First-principles data

melt-quenched amorphous InGaZnO4 (quench rate 3 K/ps), O atom (bonded to 2 In and 1 Ga; 3.42 Å from the defect) at an O vacancy (charge 0; the missing O was bonded to 1 In and 2 Ga; nearest metals Ga at 1.7 Å, In at 1.9 Å, Ga at 2.4 Å, In at 3.3 Å and Ga at 3.4 Å); r2SCAN (remark: not checked against measurements; a learned potential made the glass; with the core hole its sign may differ); O 1s binding energy shift in the initial-state approximation, relative to the O mean in the pristine film -0.31 eV; initial-state contribution to the O 1s binding energy shift, referenced to the same atom with no defect present 0.00 eV